Computed values

Compound & Symmetry & System & Method & Remark & Activation energy for Hf-vacancy-mediated diffusion at equilibrium under Hf-rich conditions, referenced to the most stable site [eV] & B-rich equilibrium activation enthalpy of diffusion via V_Hf, with its most stable site as the zero of energy [eV] \\
\hline
hexagonal hafnium diboride & #191 & Nb solute, chemical potentials bounded by the elemental phases or spontaneous vacancy formation, competing compounds not considered & PBEsol on r2SCAN geometries & the same calculation in r2SCAN missed its lab check; may not be converged with the cell's size; this route is in doubt & 12.02 & 8.78 \\